First-principles data

clean W(110), reaction MoO2Cl2 → MoO2Cl* + Cl* at a full inhibitor layer of (dimethylamino)trimethylsilane (bound by SiMe3(NMe2) → SiC5H14N* + ½ H2; 2.0 per nm²), in-plane cell area 1.48 nm²; r²SCAN+rVV10; reacting Mo–Cl bond distance at the saddle point 3.19 Å; reacting Mo–W bond distance at the saddle point 2.99 Å; reacting Cl–W bond distance at the saddle point 2.45 Å
clean Mo(110), reaction MoCl5 → MoCl4* + Cl* at a full inhibitor layer of 3-hexyne (bound by hexyne → C6H9* + ½ H2; 3.3 per nm²), less one molecule per cell,, in-plane cell area 1.54 nm²; r²SCAN+rVV10 (remark: an unconfirmed saddle); shorter reacting Mo-Cl distance at the transition state 2.63 Å; longer reacting Mo–Cl bond distance at the saddle point 3.05 Å; transition-state Mo–Mo distance between the reacting atoms 2.70 Å